Relaxed structures from a DFT study of the reaction La-O + CH3OH → La-OCH3 + H-O of one molecule with one La-O bond in amorphous LaAlO3

They can include metastable forms, forms that only their symmetry keeps from distorting, and reference structures, such as a clean host or a free molecule. Many lattices were held, and may come from another functional. Learned potentials proposed many of the starting structures, and made any amorphous part.

A cell of the film with the gas or its products, at a minimum along the reaction's path (21 Al, 1 C, 4 H, 21 La and 64 O atoms), relaxed in r2SCAN+rVV10:
111
Lattice="11.3335 0.2882 -0.0086 0.2871 11.6971 -0.0425 -0.0135 -0.0481 11.3917" pbc="T T T"
O 6.238 4.004 -0.003
Al 2.468 9.699 -0.018
Al 6.537 5.722 0.062
O 3.048 8.074 0.338
Al 10.622 9.288 0.305
Al 2.335 3.785 0.514
La 11.186 1.113 0.587
O 5.165 1.358 0.719
O 8.035 6.339 0.815
O 9.5 3.125 0.897
O 5.38 6.753 0.877
O 1.593 5.314 0.958
O 3.164 10.914 1.031
La 10.312 5.327 1.056
O 1.185 2.642 1.157
Al 5.385 3.026 1.199
O 3.771 3.611 1.487
Al 4.043 7.545 1.711
O 9.247 0.518 2.064
O 10.486 9.509 2.084
La 5.703 11.06 2.059
O 7.666 9.8 2.4
O 4.96 8.817 2.535
Al 2.457 10.758 2.633
O 6.345 3.052 2.67
Al 1.826 5.718 2.71
La 7.192 7.599 2.706
Al 9.167 10.651 2.657
O 0.874 0.218 2.824
O 0.397 6.7 2.901
O 3.346 6.561 2.963
La 2.51 2.059 3.08
La 8.755 2.68 3.063
O 1.97 9.158 3.088
O 9.408 5.039 3.178
Al 0.366 8.411 3.157
O 3.77 11.323 3.657
O 2.07 4.346 3.825
O 6.596 0.519 3.967
Al 6.044 2.169 4.177
O 5.904 6.979 4.515
O 9.078 10.713 4.476
O 4.389 2.392 4.573
La 4.411 5.025 4.715
Al 9.644 5.889 4.685
O 8.95 7.591 4.663
O 11.17 9.134 4.748
La 4.024 8.929 4.764
O 9.765 1.949 5.094
La 0.281 11.532 5.074
O 1.678 1.55 5.239
O 7.178 2.936 5.226
Al 7.41 11.105 5.255
Al 9.453 9.206 5.391
O 11.157 5.766 5.538
O 5.695 10.492 5.644
O 8.618 5.198 5.969
O 3.133 7.024 5.954
La 1.3 3.688 6.075
La 3.688 0.599 6.16
Al 8.397 2.156 6.192
O 7.791 9.475 6.279
O 2.495 10.417 6.298
La 7.242 6.918 6.449
La 0.86 7.362 6.516
O 7.528 0.607 6.649
O 3.358 4.118 6.588
O 5.389 5.639 6.949
O 10.407 9.557 6.966
O 11.132 0.519 7.349
Al 4.195 6.885 7.335
Al 6.254 9.796 7.341
O 5.14 8.387 7.368
H 9.75 8.095 7.552
O 9.075 2.623 7.77
La 10.073 4.897 7.828
O 9.423 7.209 7.81
O 0.865 5.511 8.042
O 5.636 11.357 8.071
Al 6.707 0.804 8.228
C 9.894 9.98 8.221
O 3.305 1.808 8.288
Al 10.537 1.771 8.344
O 0.457 2.732 8.304
H 8.86 9.665 8.329
H 9.914 11.064 8.323
La 4.597 4.019 8.539
La 1.47 10.444 8.454
O 6.25 2.432 8.634
O 1.244 8.212 8.611
O 3.714 6.499 8.966
O 7.083 9.227 8.975
H 10.495 9.521 9.02
Al 1.882 2.277 9.233
O 7.475 0.323 9.727
O 6.58 6.341 9.824
O 3.348 9.953 9.866
O 10.099 1.427 9.975
O 9.415 5.002 10.028
La 1.559 6.442 10.008
O 1.673 0.786 10.13
La 8.683 7.383 10.065
La 5.056 8.22 10.053
La 4.144 0.344 10.246
O 2.534 3.669 10.162
La 8.204 2.748 10.315
Al 7.566 10.404 10.298
O 9.019 9.678 11.024
O 10.777 7.545 11.229
O 0.708 9.886 11.226
O 6.031 10.253 11.173

A cell of the film after the reaction (21 Al, 1 C, 4 H, 21 La and 64 O atoms), relaxed in r2SCAN+rVV10:
111
Lattice="11.4109 -0.0648 0.4733 -0.0711 11.2932 -0.0575 0.4808 -0.0543 11.5943" pbc="T T T"
O 3.623 5.263 0.234
O 2.906 9.046 0.162
O 10.24 10.878 0.411
La 0.429 8.759 0.473
O 6.889 6.522 0.744
O 5.576 9.52 0.745
La 7.419 10.739 0.725
O 9.577 2.462 0.816
C 7.831 7.539 0.954
H 8.84 7.137 1.146
O 5.699 1.306 1.197
Al 1.318 2.517 1.218
La 8.265 4.436 1.396
La 3.904 10.83 1.503
Al 10.054 0.953 1.564
Al 0.452 5.647 1.571
H 7.581 8.164 1.829
O 1.18 4.098 1.966
H 5.955 6.629 2.029
O 2.463 1.427 2.063
O 1.526 6.927 2.165
La 3.386 4.848 2.445
O 0.667 10.212 2.398
O 11.406 1.549 2.581
O 5.1 6.771 2.555
O 8.839 0.244 2.657
Al 5.859 2.165 2.749
Al 1.181 0.535 2.93
O 10.357 5.263 2.914
O 10.311 8.032 2.928
O 7.271 3.153 3.059
O 4.75 3.381 3.45
O 7.83 6.388 3.584
Al 9.543 6.628 3.641
Al 2.163 7.642 3.636
O 3.468 8.85 3.602
O 5.207 0.789 3.715
Al 5.052 8.07 3.799
O 6.23 9.394 3.818
Al 11.095 9.176 3.997
Al 9.063 0.121 4.379
O 2.895 6.25 4.391
O 0.895 8.456 4.547
O 1.607 0.462 4.586
Al 5.932 10.91 4.647
La 11 3.468 4.669
O 2.087 3.609 4.656
La 6.426 4.895 4.696
O 9.839 9.964 4.896
O 9.938 1.463 5.049
La 3.589 1.975 5.244
O 7.567 0.064 5.295
O 5.514 7.302 5.293
O 9.748 6.761 5.41
O 8.7 4.157 5.489
Al 2.41 5.086 5.599
La 7.781 8.39 5.566
O 0.794 5.383 6.15
La 2.569 9.915 6.054
O 4.868 10.822 6.055
O 5.721 3.06 6.38
Al 8.933 5.561 6.488
La 8.016 2.168 6.727
O 3.673 4.822 6.775
O 7.355 6.208 6.796
La 11.367 0.672 6.958
O 2.464 0.87 7.014
O 10.82 2.956 7.026
La 11.29 7.53 7.127
O 2.552 7.873 7.116
O 0.436 9.824 7.131
O 6.633 9.196 7.48
La 4.99 7.056 7.63
Al 4.838 3.84 7.699
Al 5.473 10.528 7.694
Al 11.389 4.381 7.869
O 9.9 5.388 7.934
O 9.179 8.249 7.968
O 9.214 0.468 8.075
O 6.388 0.554 8.513
O 4.204 9.761 8.61
O 5.529 5.045 8.747
O 7.97 3.11 8.793
O 0.738 3.869 8.845
O 0.77 6.716 8.841
Al 2.131 7.843 8.818
Al 7.691 8.603 8.793
O 4.049 2.88 8.936
Al 7.947 0.179 9.205
La 2.355 1.307 9.306
O 11.53 0.85 9.439
La 7.791 5.333 9.529
O 3.495 7.085 9.609
O 6.626 7.467 9.563
O 1.764 9.378 9.701
La 10.649 9.961 9.697
O 8.105 9.888 9.899
La 2.666 4.787 10.017
La 10.076 2.565 10.095
Al 3.433 9.862 10.198
La 6.017 2.287 10.544
O 8.097 1.049 10.701
Al 11.081 6.327 10.689
O 9.829 5.117 10.83
O 3.85 0.178 10.856
O 10.689 8.006 11.044
O 2.006 2.734 11.152
O 7.21 3.92 11.384
O 0.856 6.038 11.496
La 5.139 7.321 11.474
H 8.441 8.092 11.64

A cell of the film after the gas was taken out (21 Al, 21 La and 63 O atoms), relaxed in r2SCAN+rVV10:
105
Lattice="11.4109 -0.0648 0.4733 -0.0711 11.2932 -0.0575 0.4808 -0.0543 11.5943" pbc="T T T"
O 3.565 5.126 0.179
O 3.003 8.888 0.18
La 0.524 8.632 0.506
La 7.451 10.748 0.731
O 5.663 9.435 0.786
O 9.576 2.601 0.899
O 5.634 1.399 1.165
Al 1.333 2.468 1.181
La 8.281 4.499 1.414
La 3.956 10.78 1.484
Al 9.991 1.054 1.604
Al 0.487 5.587 1.561
O 1.234 4.05 1.926
O 2.46 1.353 2.017
O 1.542 6.893 2.146
O 0.63 10.186 2.346
La 3.444 4.871 2.436
O 4.94 6.746 2.409
O 11.405 1.54 2.592
O 8.817 0.293 2.695
Al 5.833 2.165 2.745
Al 1.181 0.493 2.905
O 10.416 5.234 2.94
O 10.308 8.017 2.865
O 7.245 3.165 2.992
O 7.865 6.244 3.292
O 4.738 3.353 3.509
Al 9.534 6.617 3.556
Al 2.179 7.605 3.632
O 3.466 8.836 3.632
O 5.232 0.756 3.686
Al 5.061 7.988 3.665
O 6.229 9.355 3.801
Al 11.073 9.148 3.961
Al 9.054 0.1 4.409
O 2.836 6.199 4.416
O 0.88 8.43 4.504
O 1.601 0.413 4.566
La 6.418 4.888 4.614
Al 5.932 10.872 4.63
La 11.009 3.417 4.652
O 2.032 3.542 4.709
O 9.814 9.918 4.873
O 9.928 1.429 5.098
La 3.599 1.944 5.236
O 5.538 7.235 5.196
O 7.559 0.016 5.329
O 9.655 6.807 5.328
O 8.681 4.136 5.444
Al 2.37 5.037 5.619
La 7.718 8.42 5.567
La 2.584 9.87 6.007
O 4.878 10.776 6.044
O 0.76 5.382 6.16
O 5.729 3.048 6.38
Al 8.907 5.569 6.385
La 8.036 2.168 6.781
O 3.616 4.773 6.819
O 7.347 6.219 6.758
La 11.416 0.668 6.994
O 2.505 0.837 6.999
O 10.775 2.939 7.047
La 11.251 7.541 7.089
O 2.533 7.846 7.11
O 0.438 9.802 7.131
O 6.624 9.159 7.524
La 4.97 7.03 7.628
Al 4.834 3.816 7.696
Al 5.485 10.524 7.693
Al 11.317 4.387 7.85
O 9.86 5.415 7.835
O 9.191 8.25 8.095
O 9.257 0.545 8.208
O 6.402 0.569 8.476
O 4.194 9.765 8.596
O 5.566 5.04 8.693
Al 2.098 7.826 8.808
O 7.968 3.118 8.899
O 0.618 3.968 8.873
O 0.63 6.858 8.866
Al 7.682 8.637 8.874
O 4.082 2.873 8.984
Al 7.923 0.271 9.28
La 2.503 1.157 9.317
O 11.665 0.804 9.417
La 7.875 5.393 9.371
O 3.464 7.046 9.586
O 6.663 7.463 9.661
La 10.658 9.921 9.733
O 1.781 9.335 9.759
O 8.087 9.962 9.937
La 2.617 4.735 10.001
La 10.219 2.467 10.159
Al 3.491 9.713 10.223
La 6.084 2.564 10.618
Al 11.008 6.387 10.743
O 8.018 1.157 10.775
O 9.756 5.186 10.846
O 3.852 0.028 10.917
O 1.887 2.621 11.086
O 10.584 8.03 11.24
O 7.041 4.444 11.466
O 0.832 6.018 11.492
La 5.223 7.178 11.614
O 10.493 11.062 11.882

A cell of the film after the reaction (21 Al, 1 C, 4 H, 21 La and 64 O atoms), relaxed in r2SCAN+rVV10:
111
Lattice="11.3335 0.2882 -0.0086 0.2871 11.6971 -0.0425 -0.0135 -0.0481 11.3917" pbc="T T T"
O 6.288 3.929 -0.019
Al 6.61 5.654 0.039
Al 2.521 9.617 0.047
Al 10.641 9.211 0.325
O 3.097 7.987 0.351
La 11.195 1.088 0.644
Al 2.372 3.736 0.553
O 5.217 1.284 0.727
O 8.09 6.272 0.806
O 9.545 3.028 0.901
O 5.428 6.647 0.865
O 1.652 5.272 1.003
La 10.355 5.278 1.014
O 3.204 10.844 1.091
O 1.201 2.612 1.203
Al 5.427 2.959 1.19
O 3.812 3.523 1.507
Al 4.105 7.435 1.699
O 9.319 0.475 2.15
O 10.51 9.44 2.102
La 5.73 10.992 2.065
O 7.701 9.747 2.402
O 5.026 8.729 2.49
O 6.381 3.009 2.669
La 7.278 7.525 2.696
Al 9.2 10.592 2.684
Al 2.482 10.691 2.691
Al 1.87 5.67 2.759
O 0.901 0.158 2.874
O 0.433 6.642 2.942
O 3.408 6.504 2.992
La 2.516 2.009 3.126
La 8.771 2.683 3.064
O 9.455 5.008 3.146
O 2.014 9.075 3.089
Al 0.4 8.354 3.183
O 3.782 11.209 3.747
O 2.137 4.29 3.865
O 6.641 0.457 3.96
Al 6.076 2.097 4.157
O 4.42 2.295 4.545
O 5.938 6.965 4.512
O 9.107 10.653 4.499
La 4.507 4.953 4.74
Al 9.709 5.845 4.663
O 9.018 7.549 4.663
La 4.146 8.765 4.686
O 11.221 9.131 4.762
O 9.737 1.915 5.106
La 11.499 11.822 5.06
O 7.142 2.895 5.25
O 1.723 1.462 5.32
Al 7.438 11.047 5.263
Al 9.497 9.15 5.443
O 11.209 5.705 5.54
O 5.719 10.458 5.655
O 8.643 5.116 5.89
O 3.119 6.969 5.968
La 1.389 3.685 6.14
La 3.773 0.63 6.204
Al 8.375 2.139 6.216
O 7.811 9.426 6.281
La 7.356 6.87 6.502
O 3.494 3.972 6.594
La 0.789 7.351 6.606
O 7.551 0.561 6.652
O 2.731 10.2 6.658
O 5.427 5.626 6.949
O 10.472 9.614 6.947
H 3.343 9.647 7.187
O 11.225 0.484 7.346
Al 4.206 6.843 7.331
Al 6.273 9.754 7.338
O 5.092 8.39 7.373
O 9.116 2.569 7.776
La 10.088 4.883 7.796
O 9.375 7.041 7.831
O 0.943 5.45 8.043
O 5.66 11.322 8.074
Al 6.745 0.751 8.24
H 8.869 9.506 8.229
C 9.901 9.834 8.209
Al 10.592 1.741 8.328
O 0.522 2.684 8.328
O 3.38 1.774 8.36
H 9.897 10.9 8.482
O 6.332 2.402 8.602
La 4.689 3.999 8.582
O 1.289 8.178 8.681
La 1.23 10.435 8.76
O 3.755 6.444 8.97
O 7.084 9.18 8.966
H 10.459 9.257 8.965
Al 1.936 2.244 9.275
O 7.501 0.265 9.739
O 6.611 6.269 9.799
O 10.186 1.286 9.948
O 3.33 9.901 9.896
La 1.612 6.365 10.027
La 8.759 7.329 9.951
O 9.466 4.876 10.055
La 5.095 8.151 10.059
O 1.722 0.762 10.196
O 2.566 3.647 10.2
La 4.165 0.265 10.257
La 8.275 2.691 10.299
Al 7.598 10.338 10.299
O 9.068 9.634 11.009
O 10.827 7.48 11.232
O 6.065 10.183 11.184
O 0.747 9.823 11.273

A cell of the film with the gas or its products, at a minimum along the reaction's path (21 Al, 1 C, 4 H, 21 La and 64 O atoms), relaxed in r2SCAN+rVV10:
111
Lattice="11.3335 0.2882 -0.0086 0.2871 11.6971 -0.0425 -0.0135 -0.0481 11.3917" pbc="T T T"
O 10.816 7.467 -0.003
O 0.776 9.818 0.047
Al 2.531 9.543 0.116
Al 6.691 5.68 0.447
O 3.211 7.923 0.367
Al 10.655 9.154 0.445
O 6.685 3.921 0.487
La 11.155 1.051 0.749
Al 2.171 3.733 0.657
O 5.129 1.244 0.995
O 9.603 2.989 1.011
La 10.28 5.282 1.127
O 8.176 6.396 1.091
Al 5.305 2.986 1.175
O 1.458 5.271 1.162
O 3.169 10.765 1.197
O 1.215 2.476 1.375
O 3.707 3.655 1.563
O 5.441 6.247 1.583
Al 4.122 7.425 1.784
O 9.187 0.491 2.065
La 5.674 10.948 2.142
O 10.471 9.465 2.246
O 7.651 9.766 2.409
O 4.98 8.72 2.597
Al 9.133 10.629 2.658
La 7.217 7.572 2.848
Al 2.417 10.687 2.796
O 0.849 0.165 2.937
O 5.998 3.093 2.913
Al 1.67 5.745 2.868
La 8.567 2.633 3.032
O 3.162 6.668 3.025
La 2.493 1.973 3.224
O 0.265 6.708 3.192
O 9.419 4.838 3.258
Al 0.275 8.418 3.443
O 1.857 9.167 3.397
O 2.109 4.326 3.841
O 3.718 11.294 3.826
La 4.539 4.981 3.91
O 6.584 0.553 4.019
Al 5.881 2.1 4.36
O 9.005 10.677 4.461
O 5.796 6.846 4.639
O 8.95 7.45 4.643
Al 9.667 5.712 4.745
La 4.033 8.781 4.888
O 4.306 2.401 5.024
O 9.55 1.877 5.055
O 11.017 9.168 5.086
La 11.554 11.876 5.194
O 1.577 1.581 5.337
Al 9.263 9.094 5.261
Al 7.392 11.119 5.295
O 6.921 2.874 5.545
O 11.162 5.564 5.641
O 5.735 10.483 5.701
O 8.561 5.048 5.977
La 1.677 3.827 6.196
O 3.707 4.983 6.233
O 2.876 7.389 6.167
La 3.484 0.396 6.344
Al 8.328 2.084 6.268
O 7.872 9.447 6.303
La 7.324 6.886 6.595
O 2.189 10.568 6.582
O 7.466 0.545 6.734
La 0.649 7.304 6.777
La 5.242 3.542 7.231
Al 4.089 6.549 7.214
O 5.207 8.312 7.252
Al 6.3 9.732 7.342
O 10.934 11.861 7.419
O 5.691 5.706 7.595
La 10.069 4.798 7.829
O 9.427 7.051 7.83
O 3.148 2.425 7.89
O 8.955 2.533 7.86
O 0.376 2.53 8.087
O 0.946 5.368 8.085
O 5.628 11.256 8.192
Al 10.429 1.63 8.337
Al 6.779 0.61 8.383
O 0.734 8.213 8.847
La 1.181 10.42 8.771
O 6.234 2.195 8.908
O 3.477 6.745 8.867
O 7.197 9.177 8.935
Al 1.83 2.413 9.126
H 3.744 4.385 9.293
H 5.47 4.704 9.703
O 7.656 0.184 9.805
La 5.023 8.199 9.777
O 1.932 0.813 9.87
H 5.378 2.579 9.886
O 10.271 1.39 10.043
La 8.782 7.333 10.002
O 3.252 9.912 9.965
C 4.51 4.32 10.064
O 9.326 4.879 10.115
La 1.559 6.334 10.091
O 1.851 3.704 10.332
Al 7.635 10.274 10.345
La 4.148 0.258 10.408
La 8.319 2.696 10.44
O 6.553 6.578 10.384
O 4.628 2.979 10.549
H 4.204 4.976 10.887
O 9.108 9.581 11.073
O 6.056 10.215 11.182

A cell of the film with the gas or its products, at a minimum along the reaction's path (21 Al, 1 C, 4 H, 21 La and 64 O atoms), relaxed in r2SCAN+rVV10:
111
Lattice="11.3335 0.2882 -0.0086 0.2871 11.6971 -0.0425 -0.0135 -0.0481 11.3917" pbc="T T T"
O 0.794 9.826 0.002
Al 2.561 9.603 0.072
H 4.686 2.124 0.24
O 3.246 7.986 0.335
Al 6.732 5.75 0.396
Al 10.673 9.153 0.4
Al 2.394 3.691 0.523
O 6.656 3.993 0.471
La 11.269 1.087 0.667
O 5.23 1.583 0.931
O 9.668 2.992 0.965
La 10.365 5.258 1.014
O 1.605 5.216 1.124
O 8.226 6.415 1.061
O 3.169 10.826 1.168
O 1.484 2.392 1.256
Al 5.479 3.277 1.541
O 5.49 6.322 1.534
O 3.833 3.792 1.834
Al 4.147 7.46 1.753
O 9.231 0.509 2.023
La 5.649 10.997 2.036
O 10.468 9.46 2.198
O 7.619 9.849 2.291
O 4.997 8.794 2.534
Al 9.138 10.645 2.582
Al 1.729 5.745 2.814
La 7.237 7.633 2.784
Al 2.415 10.752 2.767
O 0.84 0.223 2.933
La 8.725 2.635 3.046
O 3.2 6.713 3.013
O 6.228 3.257 3.121
O 0.324 6.727 3.103
O 9.612 4.802 3.185
La 2.48 2.058 3.256
Al 0.294 8.428 3.39
O 1.855 9.23 3.372
O 3.738 11.353 3.774
O 2.09 4.386 3.904
O 6.583 0.607 3.998
La 4.491 5.057 4.085
O 8.979 10.632 4.387
Al 5.946 2.154 4.47
O 5.816 6.923 4.596
O 8.975 7.433 4.552
Al 9.732 5.715 4.666
La 4.045 8.793 4.841
O 4.323 2.424 5.019
O 11.026 9.156 5.041
O 9.566 1.853 5.093
Al 9.274 9.063 5.208
Al 7.394 11.103 5.226
La 11.574 11.843 5.18
O 1.575 1.564 5.362
O 11.19 5.59 5.617
O 5.759 10.444 5.63
O 6.894 2.844 5.755
O 8.599 5.026 5.856
O 2.944 7.33 6.089
La 1.649 3.814 6.236
La 3.488 0.385 6.271
Al 8.337 2.022 6.305
O 3.679 4.927 6.347
O 7.888 9.386 6.258
La 7.337 6.826 6.523
O 2.202 10.542 6.543
O 7.505 0.459 6.7
La 0.701 7.292 6.723
Al 4.12 6.54 7.223
O 5.226 8.283 7.225
Al 6.337 9.684 7.281
La 5.213 3.478 7.411
O 10.924 11.851 7.4
O 5.713 5.676 7.591
La 10.044 4.784 7.793
O 9.409 7.027 7.77
O 8.915 2.505 7.893
O 3.107 2.306 7.982
O 0.329 2.519 8.05
O 0.93 5.378 8.042
O 5.639 11.196 8.112
Al 6.798 0.559 8.339
Al 10.402 1.61 8.334
La 1.144 10.397 8.741
O 0.707 8.21 8.792
O 3.478 6.778 8.85
O 7.208 9.173 8.917
O 6.103 2.028 8.981
Al 1.725 2.431 9.173
H 3.676 4.391 9.312
O 8.066 11.84 9.649
La 5.023 8.236 9.741
O 1.818 0.817 9.916
H 5.356 4.093 9.941
La 8.792 7.339 9.938
O 3.262 9.975 9.903
O 10.25 1.393 10.037
La 4.118 0.366 10.097
O 9.247 4.859 10.056
La 1.556 6.321 10.067
C 4.293 4.143 10.183
O 1.54 3.798 10.3
O 6.552 6.617 10.332
Al 7.663 10.293 10.3
La 8.263 2.634 10.434
O 3.84 2.945 10.794
H 4.205 5.005 10.872
O 9.112 9.566 11.047
O 6.059 10.393 11.109
O 10.834 7.419 11.33

A cell of the film after the reaction (21 Al, 1 C, 4 H, 21 La and 64 O atoms), relaxed in r2SCAN+rVV10:
111
Lattice="11.3335 0.2882 -0.0086 0.2871 11.6971 -0.0425 -0.0135 -0.0481 11.3917" pbc="T T T"
O 10.868 7.477 0.036
O 0.819 9.852 0.098
Al 2.59 9.636 0.166
O 3.26 8.005 0.42
H 6.377 1.018 0.469
O 6.668 3.984 0.464
Al 6.717 5.738 0.458
Al 10.701 9.168 0.484
Al 2.428 3.656 0.622
La 11.224 1.087 0.744
O 5.568 1.358 0.893
O 9.66 3.02 1.031
La 10.38 5.285 1.135
O 8.221 6.382 1.132
O 1.661 5.202 1.202
O 1.433 2.385 1.32
Al 5.353 3.138 1.292
O 3.189 10.828 1.3
O 5.459 6.251 1.61
Al 4.141 7.421 1.829
O 3.781 3.579 1.986
O 9.165 0.499 2.061
La 5.634 10.895 2.196
O 10.479 9.468 2.281
O 7.633 9.777 2.435
O 5.01 8.717 2.644
Al 9.131 10.636 2.669
Al 1.733 5.733 2.898
La 7.245 7.559 2.882
Al 2.393 10.722 2.874
O 0.802 0.179 3.021
O 6.144 3.118 2.985
La 8.648 2.643 3.075
O 0.312 6.706 3.141
O 3.21 6.676 3.102
O 9.559 4.821 3.278
La 2.403 2.031 3.358
Al 0.292 8.407 3.464
O 1.866 9.18 3.452
O 3.707 11.314 3.898
O 2.076 4.372 3.982
O 6.569 0.547 4.058
La 4.538 4.959 4.056
Al 5.914 2.115 4.421
O 9.008 10.655 4.481
O 8.971 7.433 4.649
O 5.827 6.847 4.684
Al 9.73 5.717 4.763
La 4.049 8.742 4.941
O 9.556 1.855 5.117
O 4.319 2.394 5.061
O 11.03 9.138 5.114
Al 9.277 9.07 5.284
Al 7.403 11.105 5.318
La 11.548 11.843 5.272
O 1.553 1.565 5.48
O 6.908 2.865 5.656
O 11.204 5.621 5.695
O 5.759 10.444 5.723
O 8.615 5.03 5.972
O 2.937 7.33 6.217
Al 8.326 2.067 6.319
La 1.677 3.849 6.305
O 7.899 9.414 6.339
La 3.495 0.365 6.356
O 3.721 4.924 6.385
La 7.338 6.836 6.62
O 2.202 10.526 6.646
O 7.49 0.509 6.774
La 0.702 7.335 6.841
Al 4.136 6.516 7.312
O 5.258 8.284 7.306
La 5.253 3.469 7.412
Al 6.346 9.708 7.369
O 10.925 11.847 7.491
O 5.733 5.658 7.684
O 8.924 2.537 7.913
La 10.078 4.815 7.861
O 9.429 7.058 7.857
O 3.152 2.295 8.091
O 0.343 2.532 8.113
O 0.963 5.391 8.128
O 5.647 11.223 8.21
Al 6.806 0.588 8.429
Al 10.4 1.629 8.38
La 1.188 10.428 8.842
O 3.509 6.795 8.94
O 0.751 8.234 8.914
O 6.121 2.077 9.032
O 7.231 9.216 8.998
Al 1.731 2.432 9.225
H 3.687 4.31 9.388
O 7.727 0.203 9.845
La 5.03 8.3 9.822
H 5.421 4.286 9.911
O 1.852 0.853 10.021
La 8.808 7.36 10.032
O 3.302 10.042 10.017
O 10.26 1.433 10.088
O 9.302 4.903 10.125
La 4.154 0.519 10.214
C 4.378 4.261 10.233
La 1.603 6.319 10.162
O 1.667 3.77 10.371
O 6.562 6.679 10.434
Al 7.679 10.308 10.4
La 8.307 2.744 10.46
H 4.239 5.198 10.802
O 4.114 3.127 11.042
O 9.146 9.591 11.123
O 6.103 10.385 11.244

A cell of the film after the gas was taken out (21 Al, 21 La and 63 O atoms), relaxed in r2SCAN+rVV10:
105
Lattice="11.3335 0.2882 -0.0086 0.2871 11.6971 -0.0425 -0.0135 -0.0481 11.3917" pbc="T T T"
O 10.8 7.441 -0.018
O 0.775 9.829 0.04
Al 2.542 9.599 0.11
O 6.434 3.919 0.291
Al 6.582 5.664 0.413
O 3.201 7.969 0.364
Al 10.661 9.134 0.422
Al 2.25 3.761 0.649
La 11.148 1.068 0.727
O 5.173 1.338 0.885
O 9.488 2.976 0.99
La 10.272 5.225 1.078
O 1.502 5.288 1.139
O 8.108 6.255 1.114
O 3.157 10.801 1.219
O 1.174 2.559 1.317
Al 5.361 3.008 1.338
O 3.741 3.618 1.59
O 5.393 6.25 1.597
Al 4.094 7.445 1.784
O 9.204 0.484 2.075
La 5.648 10.985 2.096
O 10.458 9.448 2.228
O 7.618 9.791 2.36
O 4.967 8.751 2.577
Al 9.121 10.615 2.628
La 7.188 7.581 2.799
Al 2.395 10.72 2.804
O 0.825 0.204 2.945
Al 1.663 5.761 2.858
O 6.101 3.152 2.978
O 3.143 6.701 3.045
La 8.632 2.611 3.083
La 2.415 2.016 3.239
O 9.584 4.766 3.248
O 0.256 6.714 3.186
Al 0.262 8.422 3.44
O 1.83 9.204 3.412
O 3.702 11.333 3.822
O 2.1 4.355 3.854
O 6.574 0.598 4.03
La 4.517 5.01 3.99
Al 5.887 2.145 4.428
O 8.979 10.645 4.431
O 5.795 6.863 4.622
O 8.957 7.429 4.579
Al 9.736 5.713 4.704
La 4.008 8.777 4.88
O 4.265 2.421 4.966
O 9.533 1.855 5.112
O 11.004 9.16 5.089
Al 9.251 9.064 5.229
La 11.55 11.862 5.218
Al 7.385 11.109 5.263
O 1.543 1.605 5.361
O 6.853 2.867 5.7
O 11.201 5.586 5.657
O 5.745 10.442 5.651
O 8.604 5.032 5.905
La 1.695 3.848 6.232
O 2.885 7.351 6.169
La 3.509 0.399 6.286
Al 8.302 2.06 6.316
O 3.748 4.964 6.281
O 7.874 9.396 6.285
La 7.338 6.835 6.55
O 2.213 10.564 6.558
O 7.48 0.493 6.725
La 0.657 7.316 6.8
Al 4.127 6.553 7.233
O 5.199 8.277 7.221
Al 6.314 9.677 7.302
O 10.985 11.907 7.443
La 5.221 3.544 7.478
O 5.734 5.711 7.658
La 10.057 4.795 7.824
O 9.414 7.035 7.827
O 3.156 2.364 7.891
O 8.933 2.525 7.898
O 0.929 5.37 8.125
O 5.629 11.173 8.144
O 0.384 2.574 8.179
Al 6.763 0.55 8.358
Al 10.435 1.657 8.383
La 1.231 10.446 8.771
O 3.508 6.709 8.884
O 0.802 8.238 8.854
O 7.198 9.138 8.924
O 6.071 2.027 8.998
Al 1.881 2.428 9.15
O 8.006 11.827 9.689
La 5.008 8.239 9.764
O 1.945 0.847 9.927
La 8.743 7.291 10.001
O 3.282 9.974 9.968
O 10.235 1.403 10.075
O 9.27 4.843 10.088
La 1.615 6.342 10.103
La 4.244 0.359 10.291
O 2.232 3.721 10.305
Al 7.651 10.253 10.315
La 8.191 2.638 10.425
O 6.5 6.631 10.408
O 9.098 9.543 11.069
O 6.065 10.279 11.151
